Compound	Case	Theory	Remark	Result
bulk AlP (F-43m) in which 3.12% of the phosphorus sites are occupied by germanium (impurity density 7.6×10²⁰ cm⁻³)	periodic impurity array (q = 0), undoped r2SCAN latt. params., site sym. -43m	r2SCAN	not checked against measurements; another form is close in energy, and other methods may prefer it	interatomic distance from Ge averaged over its first nearest neighbors (1NN) 2.442 Å; distance of Ge from the ideal lattice position 0.00 Å; M_tot per dopant 0.93 Bohr magnetons; avg. NN bond length of the replaced host atom (undoped) 2.372 Å; average relative change in lattice parameter for an unconstrained cell 0.178 %; (Δa/a)/N_dopant 2.34 Å^3
bulk GaSb (F-43m) in which 3.12% of the gallium sites are occupied by germanium (impurity density 5.5×10²⁰ cm⁻³)	uncharged dopants in a regular array, lattice held at its r2SCAN+rVV10 size and shape before doping, -43m symmetry at the dopant	r2SCAN	not checked against measurements	interatomic distance from Ge averaged over its first nearest neighbors (1NN) 2.690 Å; distance of Ge from the ideal lattice position 0.00 Å; avg. NN bond length of the replaced host atom (undoped) 2.643 Å
Zn2SnO4 (P4122) with Ge on 6.25% of the Sn sites (7.7×10²⁰ cm⁻³)	periodic array of neutral dopants, at the undoped r2SCAN lattice, site symmetry 2	r2SCAN	not checked against measurements	interatomic distance from Ge averaged over its first nearest neighbors (1NN) 1.938 Å; shortest nearest-neighbour bond length at the germanium atom 1.884 Å; maximum Ge–ligand bond length 1.987 Å; distance of Ge from the ideal lattice position 0.02 Å; avg. NN bond length of the replaced host atom (undoped) 2.076 Å
bulk AlSb (F-43m) in which 1.56% of the antimony sites are occupied by germanium (impurity density 2.7×10²⁰ cm⁻³)	uncharged dopants in a regular array, lattice held at its r2SCAN+rVV10 size and shape before doping, -43m symmetry at the dopant	r2SCAN	not checked against measurements	interatomic distance from Ge averaged over its first nearest neighbors (1NN) 2.472 Å; distance of Ge from the ideal lattice position 0.00 Å; avg. NN bond length of the replaced host atom (undoped) 2.667 Å